Computed values

Crystal, Symmetry, System, Theory, Remark, Result
La2CuZnN, P4/mmm, -, PBEsol+SOC, -, D(E) averaged from about 0.4 eV below to about 0.4 eV above EF 0.641 states/eV per atom
CNTa2, Amm2, -, r2SCAN+rVV10, -, D(E) averaged from about 0.4 eV below to about 0.4 eV above EF 0.299 states/eV per atom
Co2FeIr6Zr3, C2/m, -, PBEsol, not the ground state, D(E) averaged from about 0.4 eV below to about 0.4 eV above EF 0.968 states/eV per atom; spin polarization around the Fermi energy -13.86 %; G_VRH 133.6 GPa; Young's modulus (Voigt–Reuss–Hill average) 341.1 GPa; maximum zone-centre phonon frequency ω_max of the modelled cell 251.2 cm^-1; highest spin moment of any atom 2.018 μB
Mo, Im-3m, -, WC, -, D(E) averaged from about 0.4 eV below to about 0.4 eV above EF 0.649 states/eV per atom
Bi2CuIn8Ni, I4/mmm, -, rVV10, -, D(E) averaged from about 0.4 eV below to about 0.4 eV above EF 0.459 states/eV per atom
Co3Pt, Pm-3m, -, HSE06, doubtful: the cell isn't fully relaxed, D(E) averaged from about 0.4 eV below to about 0.4 eV above EF 0.394 states/eV per atom; spin polarization around the Fermi energy -56.74 %; highest spin moment of any atom 2.157 μB
SSe2Sn3Te3, P1, -, LDA, -, D(E) averaged from about 0.4 eV below to about 0.4 eV above EF 0.536 states/eV per atom; G_VRH 12.45 GPa; Young's modulus (Voigt–Reuss–Hill average) 33.64 GPa; maximum zone-centre phonon frequency ω_max of the modelled cell 245.3 cm^-1; Poisson's ratio from the Hill-averaged bulk and shear moduli 0.352
HfSiZr, Ima2, -, LDA, -, D(E) averaged from about 0.4 eV below to about 0.4 eV above EF 0.537 states/eV per atom
La3Y3Bi3Te2Se, Cm, -, PBEsol, -, D(E) averaged from about 0.4 eV below to about 0.4 eV above EF 0.475 states/eV per atom; G_VRH 32.16 GPa; Young's modulus (Voigt–Reuss–Hill average) 82.27 GPa; maximum zone-centre phonon frequency ω_max of the modelled cell 162.8 cm^-1; ΔE_mix vs. R3m LaYBiTe and R3m LaYBiSe 6.540 meV/atom; Poisson's ratio from the Hill-averaged bulk and shear moduli 0.279
Al3RuTa2, P6_3/mmc, -, PBEsol, -, D(E) averaged from about 0.4 eV below to about 0.4 eV above EF 0.635 states/eV per atom; G_VRH 104.2 GPa; Young's modulus (Voigt–Reuss–Hill average) 264.5 GPa; elastic stiffness c11 316.3 GPa; elastic stiffness c12 119.2 GPa; elastic stiffness c13 133.3 GPa
AuGePdSiSr, C2, -, r²SCAN, -, D(E) averaged from about 0.4 eV below to about 0.4 eV above EF 0.419 states/eV per atom; maximum zone-centre phonon frequency ω_max of the modelled cell 297.4 cm^-1; ΔE_mix vs. I-4m2 SrPdAuSi2 and I-4m2 SrPdAuGe2 -1.631 meV/atom
Zr4Ta4Se3S, I4mm, -, rVV10, -, D(E) averaged from about 0.4 eV below to about 0.4 eV above EF 0.566 states/eV per atom; G_VRH 49.16 GPa; Young's modulus (Voigt–Reuss–Hill average) 122.3 GPa; elastic stiffness c11 269.9 GPa; elastic stiffness c12 27.07 GPa; elastic stiffness c13 43.83 GPa
Ga2GeNi2, C2/m, -, SOGGA, -, D(E) averaged from about 0.4 eV below to about 0.4 eV above EF 0.301 states/eV per atom
GaMn2Ta, P4/mmm, -, r2SCAN+rVV10, -, D(E) averaged from about 0.4 eV below to about 0.4 eV above EF 0.579 states/eV per atom; spin polarization around the Fermi energy -18.17 %; highest spin moment of any atom 2.030 μB
CrHfMo3Zr, R3m, -, HSEsol+SOC, -, D(E) averaged from about 0.4 eV below to about 0.4 eV above EF 0.451 states/eV per atom; ΔE_mix vs. R-3m Hf2Mo3Cr and R-3m Zr2Mo3Cr -0.626 meV/atom
Cu2Si2Sr, Fmmm, -, LDA, -, D(E) averaged from about 0.4 eV below to about 0.4 eV above EF 0.329 states/eV per atom
MnRu3Sn8, P422, -, MS2, -, D(E) averaged from about 0.4 eV below to about 0.4 eV above EF 0.526 states/eV per atom; spin polarization around the Fermi energy -22.18 %; highest spin moment of any atom 3.671 μB
ordered NbS1.25Se0.75, Cm, keeping the Mo4S5Se3 lattice, r2SCAN+D3(BJ)-ATM, -, D(E) averaged from about 0.4 eV below to about 0.4 eV above EF 0.671 states/eV per atom
Ti2Nb4CN5, P3m1, -, r²SCAN, -, D(E) averaged from about 0.4 eV below to about 0.4 eV above EF 0.330 states/eV per atom; spin polarization around the Fermi energy 17.48 %; highest spin moment of any atom 0.550 μB
Ag3PY, P4mm, -, WC, -, D(E) averaged from about 0.4 eV below to about 0.4 eV above EF 0.363 states/eV per atom
Al2Hf, P6/mmm, -, LDA, -, D(E) averaged from about 0.4 eV below to about 0.4 eV above EF 0.501 states/eV per atom
ZrTiZn10, C2/m, -, rVV10, -, D(E) averaged from about 0.4 eV below to about 0.4 eV above EF 0.427 states/eV per atom
NiIr3Co4, C222, -, r²SCAN, -, D(E) averaged from about 0.4 eV below to about 0.4 eV above EF 0.975 states/eV per atom; spin polarization around the Fermi energy -29.25 %; maximum zone-centre phonon frequency ω_max of the modelled cell 242.5 cm^-1; highest spin moment of any atom 2.069 μB; ΔE_mix vs. I41/amd IrCo and I41/amd NiCo -6.583 meV/atom
Ga4Sr, Fmmm, -, HSE06, doubtful, D(E) averaged from about 0.4 eV below to about 0.4 eV above EF 0.176 states/eV per atom